Computed values

When indium substituting for aluminum near the interface of amorphous Al₂O₃ on amorphous InGaZnO₄ (at a depth of 0.8 Å in amorphous Al₂O₃ from interface 1, 4-fold coordinated by O) is calculated with HSE06 (remark: one site in one model; shallow levels aren't counted), the Fermi-level-independent charge state in the band gap of amorphous InGaZnO₄ is 0.00 e. We ran HSE06 on an O vacancy with added H near the interface of amorphous SiO2 on amorphous InGaZnO4 (0.7 Å into the amorphous InGaZnO4 from interface 2) (remark: one site in one model; shallow levels aren't counted; the passivant doesn't stay bonded at the defect; includes a wider rearrangement of the stack; its depth differs with its charge) and found that its Fermi-level-independent charge state in the band gap of amorphous InGaZnO₄ is 3 e.